Computed values

At the r2SCAN meta-GGA level, a Zn atom (bonded to 4 O; 3.15 Å from the defect) at interstitial H (charge -1; as H on metal; nearest metals Zn at 1.7 Å, In at 1.9 Å, Zn at 2.8 Å, Zn at 2.9 Å and Zn at 3.2 Å) in amorphous In-Ga-Zn-O (In:Ga:Zn = 1:3:6) (remark: not checked against measurements; a learned potential made the glass; usually not the lowest form at this charge; without the cell's charged background, about 0.2 eV higher per unit of positive charge; with the core hole its sign may differ) shows an initial-state chemical shift of the Zn 1s binding energy from its mean in the defect-free film of -0.24 eV and an initial-state chemical shift of the Zn 1s XPS binding energy from the same atom's defect-free value of -0.14 eV.
At the r2SCAN meta-GGA level, a Zn atom (bonded to 4 O; 2.99 Å from the defect) at an O vacancy (charge +2; the missing O was bonded to 1 In, 1 Ga and 2 Zn; nearest metals Zn at 2.1 Å, Zn at 2.3 Å, In at 2.5 Å, Zn at 3.0 Å and Ga at 3.1 Å) in a-InGaZnO4 (cooling rate 3 K/ps) (remark: not checked against measurements; a learned potential made the glass; includes a lasting rearrangement of the glass; without the cell's charged background, about 0.2 eV higher per unit of positive charge; with the core hole its sign may differ) shows an initial-state chemical shift of the Zn 1s binding energy from its mean in the defect-free film of 0.22 eV and an initial-state chemical shift of the Zn 1s XPS binding energy from the same atom's defect-free value of 0.00 eV.
According to r2SCAN meta-GGA, a Zn atom (bonded to 5 O; 3.67 Å from the defect) at interstitial H (charge +1; as a hydroxyl; nearest metals In at 2.6 Å, Zn at 2.6 Å, In at 2.7 Å, In at 2.9 Å and In at 3.0 Å) in amorphous oxide of In and Zn in the atomic ratio 1:1 (remark: not checked against measurements; a learned potential made the glass; includes a lasting rearrangement of the glass; without the cell's charged background, about 0.2 eV higher per unit of positive charge; with the core hole its sign may differ) has an initial-state chemical shift of the Zn 1s binding energy from its mean in the defect-free film of 0.21 eV and an initial-state chemical shift of the Zn 1s XPS binding energy from the same atom's defect-free value of 0.23 eV.
According to r2SCAN meta-GGA, a Zn atom (bonded to 5 O and 1 H; to 5 O without the defect; 1.86 Å from the defect) at interstitial H (charge -1; as H on metal; nearest metals Zn at 1.7 Å, Zn at 1.9 Å, In at 2.2 Å, Zn at 2.7 Å and Ga at 3.5 Å) in amorphous In-Ga-Zn-O (In:Ga:Zn = 1:1:2) (remark: not checked against measurements; a learned potential made the glass; usually not the lowest form at this charge; without the cell's charged background, about 0.2 eV higher per unit of positive charge; with the core hole its sign may differ) has an initial-state chemical shift of the Zn 1s binding energy from its mean in the defect-free film of -0.02 eV and an initial-state chemical shift of the Zn 1s XPS binding energy from the same atom's defect-free value of -0.07 eV.
According to r2SCAN meta-GGA, a Zn atom (neighbours O at 1.95, 2.00 and 2.05 Å; H at 1.69 Å; nearest metal Zn at 2.93 Å; 1.69 Å from the defect) at interstitial H (charge -1; as H on metal; nearest metals Zn at 1.7 Å, In at 1.9 Å, Zn at 2.6 Å, Zn at 2.8 Å and Zn at 3.2 Å) in amorphous oxide of In and Zn in the atomic ratio 1:3 (remark: not checked against measurements; a learned potential made the glass; usually not the lowest form at this charge; without the cell's charged background, about 0.2 eV higher per unit of positive charge; with the core hole its sign may differ) has an initial-state chemical shift of the Zn 1s binding energy from its mean in the defect-free film of 0.24 eV and an initial-state chemical shift of the Zn 1s XPS binding energy from the same atom's defect-free value of 0.35 eV.
At the r2SCAN meta-GGA level, a Zn atom (bonded to 4 O; 2.94 Å from the defect) at interstitial H (charge +1; as a hydroxyl; nearest metals Ga at 2.3 Å, Zn at 2.3 Å, Ga at 2.4 Å, Ga at 2.6 Å and Zn at 2.8 Å) in amorphous Ga-Zn oxide (Ga:Zn = 1:1) (remark: not checked against measurements; a learned potential made the glass; without the cell's charged background, about 0.2 eV higher per unit of positive charge; with the core hole its sign may differ) shows an initial-state chemical shift of the Zn 1s binding energy from its mean in the defect-free film of -0.05 eV and an initial-state chemical shift of the Zn 1s XPS binding energy from the same atom's defect-free value of 0.41 eV.
At the r2SCAN meta-GGA level, a Zn atom (bonded to 4 O; to 5 O without the defect; 2.41 Å from the defect) at an O vacancy (charge +2; the missing O was bonded to 3 In and 2 Zn; nearest metals Zn at 2.2 Å, In at 2.4 Å, In at 2.4 Å, Zn at 2.4 Å and In at 2.6 Å) in amorphous oxide of In and Zn in the atomic ratio 1:2 (remark: not checked against measurements; a learned potential made the glass; without the cell's charged background, about 0.2 eV higher per unit of positive charge; with the core hole its sign may differ) shows an initial-state chemical shift of the Zn 1s binding energy from its mean in the defect-free film of 0.13 eV and an initial-state chemical shift of the Zn 1s XPS binding energy from the same atom's defect-free value of 0.24 eV.
At the r2SCAN meta-GGA level, a Zn atom (bonded to 4 O; to 5 O without the defect; 2.46 Å from the defect) at interstitial H (charge -1; as a hydroxyl; nearest metals Zn at 2.5 Å, In at 2.6 Å, Ga at 2.6 Å, Zn at 2.6 Å and Zn at 2.7 Å) in amorphous In-Ga-Zn-O (In:Ga:Zn = 2:1:2) (remark: not checked against measurements; a learned potential made the glass; it may ionize in a larger cell; metals trap two of the electrons, and in HSE06 such forms are almost never as stable as charge +1; without the cell's charged background, about 0.2 eV higher per unit of positive charge; with the core hole its sign may differ) shows an initial-state chemical shift of the Zn 1s binding energy from its mean in the defect-free film of -0.09 eV and an initial-state chemical shift of the Zn 1s XPS binding energy from the same atom's defect-free value of -0.05 eV.
At the r2SCAN meta-GGA level, a Zn atom (neighbours O at 1.84, 1.86 and 2.16 Å; nearest metal Ga at 2.82 Å; 2.75 Å from the defect) at an O vacancy (charge +2; the missing O was bonded to 2 In and 2 Zn; nearest metals In at 2.0 Å, In at 2.2 Å, Zn at 2.7 Å, Zn at 3.2 Å and Zn at 3.7 Å) in amorphous In-Ga-Zn-O (In:Ga:Zn = 1:3:2) (remark: not checked against measurements; a learned potential made the glass; without the cell's charged background, about 0.2 eV higher per unit of positive charge; with the core hole its sign may differ) shows an initial-state chemical shift of the Zn 1s binding energy from its mean in the defect-free film of 1.39 eV and an initial-state chemical shift of the Zn 1s XPS binding energy from the same atom's defect-free value of 1.05 eV.
At the r2SCAN meta-GGA level, a Zn atom (bonded to 4 O; 3.12 Å from the defect) at interstitial H (charge -1; as H on metal; nearest metals Zn at 1.8 Å, In at 1.9 Å, In at 2.8 Å, Zn at 3.1 Å and Ga at 3.3 Å) in amorphous In-Ga-Zn oxide (In:Ga:Zn = 3:1:2) (remark: not checked against measurements; a learned potential made the glass; usually not the lowest form at this charge; without the cell's charged background, about 0.2 eV higher per unit of positive charge; with the core hole its sign may differ) shows an initial-state chemical shift of the Zn 1s binding energy from its mean in the defect-free film of -0.13 eV and an initial-state chemical shift of the Zn 1s XPS binding energy from the same atom's defect-free value of -0.01 eV.
At the r2SCAN meta-GGA level, a Zn atom (bonded to 4 O; 3.90 Å from the defect) at an O vacancy (charge 0; the missing O was bonded to 2 In and 2 Zn; nearest metals Zn at 1.6 Å, Zn at 1.9 Å, In at 2.1 Å, In at 2.5 Å and Ga at 3.4 Å) in amorphous In-Ga-Zn-O (In:Ga:Zn = 2:1:1) (remark: not checked against measurements; a learned potential made the glass; with the core hole its sign may differ) shows an initial-state chemical shift of the Zn 1s binding energy from its mean in the defect-free film of -0.26 eV and an initial-state chemical shift of the Zn 1s XPS binding energy from the same atom's defect-free value of -0.01 eV.
According to r2SCAN meta-GGA, a Zn atom (bonded to 4 O; 3.86 Å from the defect) at an O vacancy holding two H (charge 0; as two H on metals; the missing O was bonded to 3 In; nearest metals In at 1.9 Å, In at 2.2 Å, In at 2.3 Å, Zn at 2.9 Å and Zn at 3.2 Å) in amorphous In-Ga-Zn-O (In:Ga:Zn = 4:2:3) (remark: not checked against measurements; a learned potential made the glass; with the core hole its sign may differ) has an initial-state chemical shift of the Zn 1s binding energy from its mean in the defect-free film of 0.13 eV and an initial-state chemical shift of the Zn 1s XPS binding energy from the same atom's defect-free value of -0.05 eV.
At the r2SCAN meta-GGA level, a Zn atom (neighbours O at 1.91, 1.94, 1.99 and 2.12 Å; nearest metal Zn at 3.03 Å) in amorphous oxide of In and Zn in the atomic ratio 2:1 (quenched sample no. 1, free of defects) (remark: not checked against measurements; a learned potential made the glass) shows an initial-state chemical shift of the Zn 1s binding energy from its mean in the defect-free film of -0.02 eV.
According to r2SCAN meta-GGA, a Zn atom (bonded to 4 O; 3.56 Å from the defect) at an O vacancy holding one H (charge +1; as H on metal; the missing O was bonded to 1 In and 2 Zn; nearest metals Zn at 2.0 Å, Zn at 2.2 Å, In at 2.5 Å, Zn at 3.0 Å and In at 3.1 Å) in amorphous In-Ga-Zn oxide (In:Ga:Zn = 2:1:3) (remark: not checked against measurements; a learned potential made the glass; without the cell's charged background, about 0.2 eV higher per unit of positive charge; with the core hole its sign may differ) has an initial-state chemical shift of the Zn 1s binding energy from its mean in the defect-free film of 0.07 eV and an initial-state chemical shift of the Zn 1s XPS binding energy from the same atom's defect-free value of -0.05 eV.
At the r2SCAN meta-GGA level, a Zn atom (bonded to 5 O; 3.81 Å from the defect) at an O vacancy holding two H (charge 0; as two H on metals; the missing O was bonded to 1 Ga and 2 Zn; nearest metals Zn at 1.8 Å, Zn at 1.9 Å, Ga at 2.4 Å, Zn at 3.3 Å and Ga at 3.3 Å) in amorphous In-Ga-Zn-O (In:Ga:Zn = 1:1:4) (remark: not checked against measurements; a learned potential made the glass; with the core hole its sign may differ) shows an initial-state chemical shift of the Zn 1s binding energy from its mean in the defect-free film of -0.48 eV and an initial-state chemical shift of the Zn 1s XPS binding energy from the same atom's defect-free value of 0.04 eV.
According to r2SCAN meta-GGA, a Zn atom (bonded to 4 O; 3.30 Å from the defect) at an O vacancy (charge 0; the missing O was bonded to 3 In and 1 Zn; nearest metals In at 1.5 Å, Zn at 1.8 Å, In at 2.3 Å, In at 2.9 Å and Zn at 3.3 Å) in amorphous In-Ga-Zn-O (In:Ga:Zn = 5:1:6) (remark: not checked against measurements; a learned potential made the glass; with the core hole its sign may differ) has an initial-state chemical shift of the Zn 1s binding energy from its mean in the defect-free film of -0.16 eV and an initial-state chemical shift of the Zn 1s XPS binding energy from the same atom's defect-free value of 0.09 eV.
According to r2SCAN meta-GGA, a Zn atom (bonded to 4 O; to 5 O without the defect; 2.57 Å from the defect) at an O vacancy (charge 0; the missing O was bonded to 1 In, 2 Ga and 1 Zn; nearest metals Ga at 1.6 Å, In at 1.7 Å, Ga at 2.5 Å, Zn at 2.6 Å and In at 3.8 Å) in amorphous In-Ga-Zn-O (In:Ga:Zn = 1:2:1) (remark: not checked against measurements; a learned potential made the glass; with the core hole its sign may differ) has an initial-state chemical shift of the Zn 1s binding energy from its mean in the defect-free film of 0.39 eV and an initial-state chemical shift of the Zn 1s XPS binding energy from the same atom's defect-free value of 0.11 eV.